First-principles data

## CsIF8 [P4/nmm]
r²SCAN + spin-orbit coupling results
valence spin splitting: 0.00 meV
valence spin splitting coefficient α: 0.00 eV Å
conduction spin splitting: 0.00 meV
conduction spin splitting coefficient α: 0.00 eV Å

## TiNiAl2 [P4/mmm]
r²SCAN results
absorption of a small sphere in water (400 to 700 nm): 16 μm²/μm³
absorption of a small sphere in water (700 to 1350 nm): 5.5 μm²/μm³

## YAl3Cl12 [P3112]
r²SCAN+rVV10 results
nearest neighbours (Al–Cl): 2.09 Å
nearest neighbours (Y–Cl): 2.73 Å

## SrLaAgS3 [C2/m]
r²SCAN+rVV10 results
field gradient Vzz (Ag): -6.21 ×10²¹ V/m²
field gradient's asymmetry (Ag): 0.06
field gradient Vzz (Sr): -3.03 ×10²¹ V/m²
field gradient's asymmetry (Sr): 0.47
quadrupole coupling size (Sr): 22.4 MHz
highest NQR line (Sr): 3.66 MHz

## Ca2Cu2US5 [C2/m]
HSE results
theoretical band gap: 1.64 eV

## BaIr4In2Sn4 [I-42m]
r²SCAN shifted to the HSE06 gap + spin-orbit coupling results
refractive index at long wavelengths: 4.79
electronic permittivity: 23.0
refractive index at 589 nm: 4.89
birefringence at long wavelengths: 0.265
birefringence at 589 nm: 0.438
onset of direct absorption at 1 per μm: 0.44 eV

## PdGaCrO6 [P42nm]
r²SCAN results
electrons per atom (filled shells, Pd 4d): 7.8
band centre from the valence band top (filled shells, Pd 4d): -4.10 eV
electrons per atom (filled shells, Ga 4s): 0.5
band centre from the valence band top (filled shells, Ga 4s): -6.34 eV
electrons per atom (filled shells, Ga 4p): 0.7
band centre from the valence band top (filled shells, Ga 4p): -4.60 eV

## MgPd2Au [Fm-3m]
r²SCAN results
nearest neighbours (Mg–Pd): 2.75 Å
nearest neighbours (Pd–Au): 2.75 Å

## Y2ScAlS6 [R3]
r²SCAN results
theoretical band gap: 2.27 eV

## BaGdCo2O5 [P4/mmm]
r²SCAN+U results
absorption of a small sphere in water (400 to 700 nm): 6.1 μm²/μm³
absorption of a small sphere in water (700 to 1350 nm): 16 μm²/μm³

## Ta4CoAs [I422]
r²SCAN results
mean Bader charge (Ta): 0.68 e
mean Bader charge (Co): -1.20 e
mean Bader charge (As): -1.51 e

## Ag3PTe4 [Pmn21]
HSE results
theoretical band gap: 0.64 eV